Simulation summary

Task: estimate the r2SCAN result for substitutional P on the Si site (P_Si) in zincblende Si0.5Ge0.5 (atomically ordered alloy, global-minimum geometry for each charge state q) (remark: the same atoms are lower as another defect; not checked against measurements).
Answer: isotropic principal value of the elastic dipole (positive if it expands the crystal) (charge +1, Fermi level at the valence band top) -0.3 eV

Q: What does RPBE give for substitutional Ir on the Ni site (Ir_Ni) in B2 NiAl (Pm-3m) (remark: not checked against measurements)?
A: The isotropic principal value of the elastic dipole (positive if it expands the crystal) is 3.8 eV.